First-principles data

r2SCAN+rVV10 predicts that the reaction [CHO2]* + MoCl5 → Cl* + [CHO2]MoCl4 at a full inhibitor layer of HCOOH (bound by HCOOH + OH* → CHO2* + H2O; 4.1 per nm²), less one molecule per cell, on non-crystalline SiO2 with 4.1 surface OH groups per square nanometer (1.45 nm² of surface per supercell) (remark: an unconfirmed saddle; one patch of a glass that a learned potential made; the slab has a lower form) has a TS bond length of the reacting Mo–O pair of 2.57 angstrom, a TS bond length of the reacting Cl–Si pair of 2.19 angstrom, a TS bond length of the reacting Mo–Cl pair of 3.09 angstrom and a TS bond length of the reacting O–Si pair of 1.88 angstrom. r2SCAN+rVV10 gives the reaction [C5HF6O2]* + MoCl5 → Cl* + [C5HF6O2]MoCl4 at a full inhibitor layer of hexafluoroacetylacetone (enol) (bound by Hhfac + NH2* → C5HO2F6* + NH3; 1.7 per nm²) on amorphous Si3N4 with 4.3 NH2 and 4.3 NH per 100 Å² of surface (1.16 nm² of surface per supercell) (remark: one patch of a glass that a learned potential made; the slab has a lower form) a TS bond length of the reacting Mo–O pair of 2.64 angstrom, a TS bond length of the reacting Cl–Si pair of 5.24 angstrom, a TS bond length of the reacting Mo–Cl pair of 2.36 angstrom and a TS bond length of the reacting O–Si pair of 2.90 angstrom. r2SCAN+rVV10 gives the reaction [C2H3O2]* + MoOF4 → F* + [C2H3O2]MoOF3* at a full inhibitor layer of acetic acid (bound by AcOH + OH* → C2H3O2* + H2O; 5.4 per nm²), less one molecule per cell, on non-crystalline Al2O3 with 7.2 surface OH groups per square nanometer (1.11 nm² of surface per supercell) (remark: an unconfirmed saddle; one patch of a glass that a learned potential made; the reference layer relaxed to a lower form; the slab has a lower form) a TS bond length of the reacting Mo–O pair of 2.55 angstrom, a TS bond length of the reacting F–Al pair of 2.63 angstrom, a TS bond length of the reacting Mo–F pair of 1.87 angstrom and a TS bond length of the reacting O–Al pair of 1.99 angstrom.